Computed values

We ran PBEsol on a (001) film of Ba3Pd3Cu (thickness: approx. 15 Å, indexing: ordered cell, substitution: Rh for outermost Pd) and found that its density of states within about 0.2 eV of the Fermi level is 0.590 states/eV per atom.
We ran PBEsol on the orthorhombic Ta5Sn(010) surface (Cmmm, No. 65) (13.7 Å thin film) and found that its density of states within about 0.2 eV of the Fermi level is 0.969 states/eV per atom.
When the rhombohedral MnFe3Co3(11-20) surface (R3m, No. 160) (6.1 Å thin film) is calculated with PBEsol (remark: doubtful), the density of states within about 0.2 eV of the Fermi level is 1.199 states/eV per atom, the spin polarisation near the Fermi level is -40.60 % and the largest spin moment on one atom is 3.115 μB.
We ran HISS on orthorhombic CaAg2Sn (Pmmn, No. 59) and found that its density of states within about 0.2 eV of the Fermi level is 0.135 states/eV per atom.
We ran HSE12s on orthorhombic BiSb3Te6 (Imm2, No. 44) and found that its density of states within about 0.2 eV of the Fermi level is 0.586 states/eV per atom.
When the tetragonal Ti3Cu2Ga(110) surface (P4/mmm, No. 123) (3.9 Å thin film) is calculated with HSE06, the density of states within about 0.2 eV of the Fermi level is 0.794 states/eV per atom.
We ran PBEsol on the tetragonal ZrNi2Cu(100) surface (I4/mmm, No. 139) (5.7 Å thin film) and found that its density of states within about 0.2 eV of the Fermi level is 0.982 states/eV per atom.
When tetragonal YNi2Zn4 (I4/mmm, No. 139) is calculated with r2SCAN+rVV10, the density of states within about 0.2 eV of the Fermi level is 0.455 states/eV per atom.
When the (110) surface of Y2CuGa (Fm-3m) (12.3 Å film) is calculated with optB88-vdW (remark: doubtful), the density of states within about 0.2 eV of the Fermi level is 0.728 states/eV per atom.
We ran r2SCAN+SOC on the monoclinic TiIrAu(100) surface (C2/m, No. 12) (8.7 Å thin film) and found that its density of states within about 0.2 eV of the Fermi level is 0.871 states/eV per atom.
We ran r2SCAN+SOC on the trigonal ordered Zr0.75Ti0.25As(11-20) surface (P3m1, No. 156) (3.7 Å thin film) and found that its density of states within about 0.2 eV of the Fermi level is 0.513 states/eV per atom.
We ran SOGGA on orthorhombic WRuCu2Al6 (Amm2, No. 38) and found that its density of states within about 0.2 eV of the Fermi level is 0.459 states/eV per atom.
We ran r2SCAN on the cubic CoGaGe(110) surface (F-43m, No. 216) (9.8 Å thin film) and found that its density of states within about 0.2 eV of the Fermi level is 0.633 states/eV per atom.
We ran r2SCAN+rVV10 on the orthorhombic Fe2CoNi3(010) surface (Cmmm, No. 65) (5.2 Å thin film) and found that its density of states within about 0.2 eV of the Fermi level is 0.869 states/eV per atom and its largest spin moment on one atom is 3.261 μB.
When orthorhombic HoNiGe2 (Cmcm, No. 63) is calculated with r2SCAN, the density of states within about 0.2 eV of the Fermi level is 0.845 states/eV per atom, the spin polarisation near the Fermi level is -56.68 % and the largest spin moment on one atom is 3.804 μB.
When the (110) surface of Co8Si (I4/mmm) (20.8 Å film) is calculated with AM05, the density of states within about 0.2 eV of the Fermi level is 1.231 states/eV per atom, the spin polarisation near the Fermi level is -62.48 % and the largest spin moment on one atom is 1.642 μB.
When a (11-20) film of Ti6GaN (around 12 Å in thickness, indices relative to the ordered structure's axes) is calculated with HSE06, the density of states within about 0.2 eV of the Fermi level is 0.639 states/eV per atom.
We ran BEEF-vdW on the rhombohedral Fe(0001) surface (R-3m, No. 166) (19.3 Å thin film) and found that its density of states within about 0.2 eV of the Fermi level is 1.503 states/eV per atom.
We ran vdW-DF-C09 on BaGaAl (P-6m2) and found that its density of states within about 0.2 eV of the Fermi level is 0.661 states/eV per atom and its mean Fermi velocity is 3.114 10⁵ m/s.
We ran HSE06 on the tetragonal Fe4Rh5Cu(101) surface (P4/mmm, No. 123) (5.8 Å thin film) and found that its density of states within about 0.2 eV of the Fermi level is 0.212 states/eV per atom, its spin polarisation near the Fermi level is 3.09 % and its largest spin moment on one atom is 3.689 μB.
When the hexagonal CrPdAs(10-10) surface (P-62m, No. 189) (11.2 Å thin film) is calculated with r2SCAN, the density of states within about 0.2 eV of the Fermi level is 0.377 states/eV per atom, the spin polarisation near the Fermi level is 42.77 % and the largest spin moment on one atom is 3.772 μB.
We ran PBEsol on the (100) surface of Rh3NiB2 (C2/m) (16.4 Å film) and found that its density of states within about 0.2 eV of the Fermi level is 0.805 states/eV per atom.
We ran PBEsol+SOC on the tetragonal YbFe2Ge2(100) surface (I4/mmm, No. 139) (3.9 Å thin film) (remark: 4f moments left out) and found that its density of states within about 0.2 eV of the Fermi level is 0.836 states/eV per atom, its largest spin moment on one atom is 1.888 μB and its largest orbital moment on one atom, in size is 0.064 μB.
We ran MS-PBEl on the tetragonal Mg2PdBi(110) surface (P4/mmm, No. 123) (9.3 Å thin film) (remark: doubtful) and found that its density of states within about 0.2 eV of the Fermi level is 0.514 states/eV per atom.